We ran r²SCAN on W2Fe3Co (P6_3/mmc, no. 194) and found that its 5d orbital population per W atom (occupied states) is 5.1, its W 5d-band center vs. EF (occupied states) is -2.67 eV, its 3d orbital population per Fe atom (occupied states) is 6.7, its Fe 3d-band center vs. EF (occupied states) is -2.90 eV, its 3d orbital population per Co atom (occupied states) is 7.7 and its Co 3d-band center vs. EF (occupied states) is -2.90 eV.
When Ni2MnIrO8 (Cmmm, no. 65) is calculated with r2SCAN+U, the Ni spin moment magnitude (with SOC) is 1.61 μB, the Mn spin moment magnitude (with SOC) is 2.36 μB and the total spin magnetic moment with spin-orbit coupling is 1.61 μB per formula unit.
We ran r2SCAN+U on FeAs2O4 (P4_2/mbc, no. 135) and found that its 3d orbital population per Fe atom (occupied states) is 6.2, its Fe 3d-band center vs. VBM (occupied states) is -3.21 eV, its 4s orbital population per As atom (occupied states) is 1.4, its As 4s-band center vs. VBM (occupied states) is -8.27 eV, its 4p orbital population per As atom (occupied states) is 1.7 and its As 4p-band center vs. VBM (occupied states) is -5.00 eV.
When Sr2Ti2O5 (Cc, no. 9) is calculated with r2SCAN+U, the E_hull is 60 meV/atom and the crystal density is 4.57 g/cm³.
We ran r²SCAN on RbPaV2O8 (P-3m1, no. 164) and found that its electron density-of-states effective mass is 4.2 m₀, its effective density of states in the conduction band at room temperature is 2.2e+20 per cm³, its energy separation to the next conduction band is 0.00 eV, its hole effective mass mp* is 2.6 m₀, its m*_DOS,h is 8.3 m₀ and its effective density of states in the valence band at room temperature is 6e+20 per cm³.
We ran r²SCAN on NbMoPt6 (Pmm2) and found that its ρ × λ (worst axis) is 49.4 ×10⁻¹⁶ Ω m².
We ran r2SCAN+U on ZnMnTi2O6 (R3, no. 146) and found that its B/G ratio is 2.79, its longitudinal elastic wave velocity (vl) is 7.44 km s⁻¹, its shear wave velocity is 3.66 km s⁻¹, its mean sound velocity vm is 4.11 km s⁻¹, its Debye temp. is 557 K and its κ_min is 1.7 W/(m·K).
When Y5Pd2Pt (I4/mcm, no. 140) is calculated with r²SCAN, the minimum Pd–Pd interatomic distance is 2.71 angstrom, the distance between the nearest yttrium and palladium atoms is 2.84 angstrom and the distance between the nearest yttrium and platinum atoms is 3.08 angstrom.